DFT results

* Si-terminated TaSi$_{2}$(10-12) with 11.8 Si per nm² preadsorbed plus adsorbed atomic I, lateral cell area: 1.53 nm²: RPBE//rev-vdW-DF2 (remark: the same calculation in rev-vdW-DF2 missed its lab check on clean surfaces) adsorption energy E$_{ads}$ (negative = bound) -2.28 eV
* monoclinic HfO2 in P21/c, C on O's site next to a vacancy of O, on the O site with 4 Hf neighbours at a mean 2.20 Å and the O site with 3 Hf neighbours at a mean 2.08 Å, net spin 1 μB at charge -1 and 0 μB at charge -2, in a metastable form at charge -2: HSE06 (remark: such values missed their lab check) reorganization energy in charge state -1, from the optimized geometry of charge state -2 0.99 eV, Huang–Rhys factor for lattice relaxation after the charge-state change -2 → -1, evaluated in charge state -1 34, effective vibrational energy ħΩ of the charge -1 state along the -1/-2 configuration coordinate 23 meV, reorganization energy in charge state -2, from the optimized geometry of charge state -1 0.90 eV, Huang–Rhys factor for lattice relaxation after the charge-state change -1 → -2, evaluated in charge state -2 31, effective vibrational energy ħΩ of the charge -2 state along the -1/-2 configuration coordinate 22 meV
* wurtzite aluminium nitride in P6$_{3}$mc, no. 186, Ga at the Al position neighboring Mg at the Al position, charge 0, spin 1/2, about Cs symmetry, nucleus: N with 3 Al at 1.88 to 1.89 Å and 1 Ga at 1.95 Å, 2.99 Å from the atom with the most spin: DD-PBE0 on HSE06 geometries a$_{iso}$(¹⁴N) 2.60 MHz, nitrogen-14 anisotropic hyperfine parameter (A∥ − a)/2 3.61 MHz, quadrupolar coupling constant C$_{Q}$ for nitrogen-14 1.41 MHz, local spin population from Voronoi analysis 0.065 electrons
* amorphous 10:1:1 indium-gallium-zinc oxide, O atom (bonded to 4 In; 3.28 Å from the defect) at an O vacancy with one H 2.5 Å away (charge -1; as H on metal; the missing O was bonded to 2 In and 1 Ga; the metals nearest to the vacant site are In at 1.4 Å, Ga at 1.6 Å, In at 2.2 Å, In at 3.2 Å and In at 3.5 Å): HSE06 on r2SCAN geometries (remark: such values missed their lab check; a learned potential made the glass; metals trap two of the electrons, and in HSE06 such forms are almost never as stable as charge +1) C_Q(¹⁷O) 0.86 MHz
* reaction Al(CH$_{3}$)$_{2}$F* → Al(CH$_{3}$)F* + CH$_{3}$* on Al-terminated D0₂₃-ZrAl$_{3}$(110): harmonic transition-state theory on optB88-vdW//rev-vdW-DF2 (remark: the same calculation in rev-vdW-DF2 missed its lab check on barriers) log10(k$_{f}$/s⁻¹) at 200 °C 12.7, log10(k$_{f}$/s⁻¹) at 300 °C 12.7, log10(k$_{f}$/s⁻¹) at 400 °C 12.7, log10 k$_{b}$ (s⁻¹ per site, unit coverages) at 300 °C 11.1, log10 of the reactive sticking probability at 300 °C 0.0
* MoF$_{5}$ + SiH$_{2}$Cl$_{2}$ → Mo(SiHCl$_{2}$)F$_{4}$ + HF (silylation, gas phase): transition-state theory with Eckart tunneling on PW6B95-D3(BJ)//ωB97X-D3(BJ) (remark: not checked against measurements) base-10 logarithm of the limiting high-pressure rate constant k$_{∞}$ in cm³ molecule⁻¹ s⁻¹ at 100 °C -34.3, base-10 logarithm of the limiting high-pressure rate constant k$_{∞}$ in cm³ molecule⁻¹ s⁻¹ at 200 °C -30.2, base-10 logarithm of the limiting high-pressure rate constant k$_{∞}$ in cm³ molecule⁻¹ s⁻¹ at 300 °C -27.5, base-10 logarithm of the limiting high-pressure rate constant k$_{∞}$ in cm³ molecule⁻¹ s⁻¹ at 400 °C -25.5
* rutile (titanium(IV) oxide), Ir at the Ti position, charge +2, spin 3/2, about D2h symmetry, nucleus: O with 3 Ti at 1.93 to 2.00 Å, 3.5 Å from the atom with the most spin, mean of 4 alike: r2SCAN on HSE06 geometries local spin population from Voronoi analysis 0.010 electrons
* HfO$_{2}$ in the polar orthorhombic Pca2_1 structure with N substituted on 1.56% and H on 1.56% of the anion sites, mechanically free, Hf$_{32}$O$_{62}$NH cell, homogeneous polarization reversal along the pathway through the tetragonal polymorph: r2SCAN+rVV10 (remark: this method missed its lab check; real films switch at far lower fields) E$_{c}$ (intrinsic, max. path slope, forward) 18.8 MV/cm, backward-switching intrinsic E$_{c}$, from the steepest gradient of the energy–polarization path 18.1 MV/cm
* conversion of 5 Ti(C$_{6}$H$_{6}$)$_{2}$ and 12 SiHCl$_{3}$ gas molecules into one formula unit of solid Ti$_{5}$Si$_{3}$ plus 10 C$_{6}$H$_{6}$, 9 SiCl$_{4}$ and 6 H$_{2}$ in the gas phase: RPBE//rev-vdW-DF2 (remark: this method missed its lab check, putting depositions too far uphill) electronic energy of reaction -7.34 eV, Gibbs free energy change at 200 °C for gaseous reactants and products each at 1 bar -11.40 eV, Gibbs free energy change at 300 °C for gaseous reactants and products each at 1 bar -12.21 eV, Gibbs free energy change at 400 °C for gaseous reactants and products each at 1 bar -13.02 eV
* Ga-Zn-O in the amorphous phase (Ga:Zn at. ratio 5:1), Ga atom (with a share of the trapped electrons; neighbours O at 1.88, 1.94 and 2.08 Å; nearest metal Ga at 2.38 Å; 4.11 Å from the defect) at interstitial H (charge -1; as a hydroxyl; nearest metals Ga at 2.4 Å, Ga at 2.5 Å, Ga at 2.9 Å, Ga at 3.0 Å and Ga at 3.2 Å): HSE06 on r2SCAN geometries (remark: such values missed their lab check; a learned potential made the glass; metals trap two of the electrons; includes a lasting rearrangement of the glass) gallium-71 quadrupolar coupling C_Q -35.3 MHz, EFG asymmetry parameter η 0.49
* 4-atom magnesium cluster on the (100) surface of copper, lowest-energy structure found, unreacted with the surface: RPBE (remark: the same calculation in r2SCAN+rVV10 missed its lab check) island binding energy per atom with respect to well-separated adatoms (> 0 if bound) 0.11 eV, energy per atom relative to the bulk metal -0.12 eV, per-atom atomization energy of the supported cluster, to free atoms and the bare surface 1.45 eV, energy required to break up into separate 2- and 2-atom clusters on the surface 0.15 eV
* zircon (ZrSiO$_{4}$), oxygen divacancy, charge -1, spin 1/2, about C2 symmetry, nucleus: O with 1 Si at 1.61 Å and 2 Zr at 2.21 to 2.24 Å, 2.24 Å from the atom with the most spin, mean of 2 alike: HSE06 (remark: this charge is never the stable one) ¹⁷O A-tensor eigenvalue of smallest magnitude 0.33 MHz, principal component of A(¹⁷O) with the second-largest magnitude 5.45 MHz, ¹⁷O A-tensor eigenvalue of largest magnitude 5.79 MHz, core correction A$_{1c}$ to the ¹⁷O Fermi-contact hyperfine coupling 0.73 MHz
* 4H-carborundum, Mg at the Si position neighboring interstitial C, 4H polytype, charge +1, spin 1/2, on the quasi-cubic site of Si, about Cs symmetry, nucleus: Mg with 5 C at 1.89 to 2.11 Å and 3 Si at 2.32 to 2.55 Å, part of the defect, 1.91 Å from the atom with the most spin: HSE06 ²⁵Mg nuclear quadrupole coupling constant -26.4 MHz, EFG asymmetry parameter η 0.53, local spin population from Voronoi analysis 0.022 electrons, local s-channel spin population (PAW-sphere projection) 0.002 electrons, PAW-sphere p spin population of the atom 0.007 electrons, atomic d spin population ρ$_{d}$ (PAW sphere) 0.008 electrons
* β-Si3N4(10-10) with 4.5 NH2 and 4.5 NH per nm², F atom (bonded to W; one of 6 alike) of intact adsorbed WF6, coverage 0.76 per nm²: HSE06 ΔSCF on r2SCAN+rVV10 geometries (remark: not checked against measurements; a bond of the surface opens; less sure, as electrons probably drifted into a level that the hole pulls down) F 1s binding energy shift relative to F bonded to W in gas-phase WF$_{6}$ -4.56 eV
* orthorhombic (Pca2_1) Hf$_{0.5}$Zr$_{0.5}$O$_{2}$(001) ferroelectric capacitor with Ti-terminated TiN(111) electrodes at zero bias, 8 cation planes thick, ordered alloy, rock-salt TiN strained to fit the film, abrupt single-domain model, polarization counted from cubic fluorite, with La in place of all the outermost cations and 1/2 O removed for each outermost cation at its top interface, polarized toward the top interface: LDA on r2SCAN+rVV10 geometries (remark: not checked against measurements; sensitive to spin; the reference film became distorted at an interface) ΔΦ$_{Bn}$ (top interface, vs. stoichiometric interface) 0.50 eV
* monoclinic zirconium(IV) oxide, Si at the Zr position neighboring an O-site vacancy, charge +1, spin 1/2, on the O site with 3 Zr at a mean 2.09 Å, about C1 symmetry, nucleus: O with 1 Si at 1.68 Å and 2 Zr at 2.20 to 2.24 Å, 3.78 Å from the atom with the most spin: HSE06 (remark: this charge is never the stable one) ¹⁷O A-tensor eigenvalue of smallest magnitude -3.84 MHz, principal component of A(¹⁷O) with the second-largest magnitude -3.91 MHz, ¹⁷O A-tensor eigenvalue of largest magnitude -7.72 MHz, core correction A$_{1c}$ to the ¹⁷O Fermi-contact hyperfine coupling 0.86 MHz
* In-Zn-O in the amorphous phase (In:Zn at. ratio 2:1), O atom (bonded to 3 In; 2.59 Å from the defect) at an O vacancy holding two H (charge 0; as two H on metals; the missing O was bonded to 4 In; nearest metals In at 1.7 Å, In at 2.4 Å, In at 2.4 Å, In at 2.8 Å and Zn at 3.7 Å): r²SCAN (remark: such values missed their lab check; a learned potential made the glass; includes a lasting rearrangement of the glass) C_Q(¹⁷O) 4.38 MHz, EFG asymmetry parameter η 0.14
* cubic elemental tantalum in Im-3m, no. 229, Ta-site Nb impurity at the screw dislocation (b = 1/2⟨111⟩), slip vector 1/2⟨111⟩, line sense along ⟨111⟩, one defect per 8.5 Å of dislocation length: PBEsol bulk value of the shortest Nb bond length 2.83 Å, Lowdin charge of Nb, bulk 0.05 e
* near-interface Si dangling bond with three Si back-bonds at SiO$_{2}$/Si(001) in model 3, 0.8 Å into the Si from interface 2, total charge 0, reaction: Si• + HF → Si-F + H: HSE06 (remark: one path at one site in one model; the released atom ends up bonded, not free; not checked against measurements) activation barrier in the forward direction 1.10 eV
* regular Al-O bond in the near-interface region of Al$_{2}$SiO$_{5}$ on the (0001) surface of GaN, 1.1 Å into the amorphous Al2SiO5 from interface 2, the N face, (000-1), of GaN against Al2SiO5, total charge 0, reaction: Al-O + H2 → Al-H + H-O: r²SCAN (remark: one path at one site in one model; the bonds that change differ from those named; the products have a lower arrangement; not checked against measurements) reverse barrier 0.64 eV, reaction energy 0.65 eV
* amorphous In-Ga-Zn oxide (In:Ga:Zn = 2:1:2), Ga atom (bonded to 4 O; to 5 O without the defect; 3.87 Å from the defect) at interstitial H (charge +1; as a hydroxyl; nearest metals Zn at 2.5 Å, In at 2.7 Å, Zn at 2.7 Å, In at 2.8 Å and In at 3.5 Å): r²SCAN (remark: such values missed their lab check; a learned potential made the glass; includes a lasting rearrangement of the glass; the sign means little, as η is near 1) gallium-71 quadrupolar coupling C_Q -20.0 MHz, EFG asymmetry parameter η 0.97
* pristine InAs(110), In atom (in C2H6In; bonded to 2 C, and to As of the surface) of the adsorbed product of the step InMe3 → InMe2* + Me*, coverage = 0.64/nm2: PBEsol ΔSCF on r2SCAN+rVV10 geometries (remark: its lab check passed, but had no case like this; its calibration, in a metal, may not carry over; the product may have lower forms) BE(In 3d5/2) relative to E$_{vac}$ of the surface prior to adsorption (single-line experimental calibration) 449.49 eV
* cleavage by H$_{2}$O$_{2}$ in water, with no O-O bond breaking in the H$_{2}$O$_{2}$, of the Ge-O bond of the SiGe-oxide cluster model Ge(OH)F$_{2}$-OSiH$_{3}$, 3 extra explicit H2O, [etchant] = 1 M, associative pathway: ωB97M-V/C-PCM//B3LYP-D4 (remark: this method missed its lab check; another of the molecules may react from a side branch more easily) ΔG‡(25 °C, largest rise from reactants or any earlier minimum, incl. off-path) 31.5 kJ mol⁻¹, base-10 logarithm of the per-bond Eyring rate in s⁻¹ at 25 °C and an etchant concentration of 1 mol L⁻¹ 7.3
* intergranular fluorine diffusion along the Σ3(112)[1-10] symmetrical tilt boundary in fcc iridium: PBEsol (remark: the same calculation in r2SCAN missed its lab check) E$_{seg}$ relative to the most stable bulk Ir site (negative = bound) -1.34 eV